DFT results

Compound & Symmetry & Theory & Average Bader charge of Te [e] & Average Bader charge of O [e] \\
\hline
TeO2 & P-1, No. 2 & r2SCAN+rVV10 & 2.45 & -1.22 \\